DFT results

| Crystal | Space group | Theory | Diffusion Monte Carlo correction to the cohesive energy [eV/atom] |
|---|---|---|---|
| KMgP | P4/nmm | diffusion Monte Carlo on cohesion (with LDA's fixed nodes, against r2SCAN+rVV10) | -0.18 |
| RbCaAs | P4/nmm, No. 129 | diffusion Monte Carlo on cohesion (with LDA's fixed nodes, against r2SCAN+rVV10) | -0.23 |